Computed values

With r²SCAN+rVV10, we obtain for initially unpassivated silicon (111), 2×2 adatom model with rest atoms, after adsorbing 19.5 fluorine atoms per nm² (cell area 1.53 nm²) (remark: a rebuilt layer, which a real surface needn't reach; this method missed its lab check on level shifts) a highest occupied state of the slab's upper half relative to the vacuum level of -6.91 eV and a lowest empty level of the top half of the slab, measured from vacuum of -5.19 eV.